Task: estimate the r²SCAN result for Ag4GeCS6 [Cm].
Answer: lowest optical phonon frequency at Γ (imaginary shown as negative) 15.91 cm⁻¹

Task: estimate the MACE-MPA-0 (machine-learned potential) result for AlGa$_{3}$Sb$_{3}$As [Amm2, No. 38] (remark: without LO-TO splitting).
Answer: highest Γ-point phonon frequency 285 cm⁻¹